With DFT-r2SCAN, we obtain for La2CrCoO6 (space group R-3) an alloy formation enthalpy from the R-3c parent compounds LaCoO3 and LaCrO3 of 36.28 meV per atom.